DFT results

ordered AlAs$_{0.5}$Sb$_{0.5}$ (R$\bar{3}$m, No. 166) by DFT (r2SCAN) (remark: without LO-TO splitting) => highest phonon wavenumber at q = 0 (without LO–TO splitting) 305 cm-1
ordered Cd$_{0.75}$Zn$_{0.25}$S$_{0.25}$Te$_{0.75}$ (R3m, No. 160) by Stillinger-Weber (force field) (remark: without LO-TO splitting) => highest phonon wavenumber at q = 0 (without LO–TO splitting) 341 cm-1